LDA predicts that GeSc2SeTe3 [Imm2] has a theoretical density of 5.756 g/cm^3, an avg. NN distance r_NN of 2.729 Å, a lattice parameter along the a axis of 5.650 Å, a cell length b of 5.738 Å, a unit cell dimension c of 11.11 Å and a mean Sc-site bond distance (CN = 6) of 2.829 Å.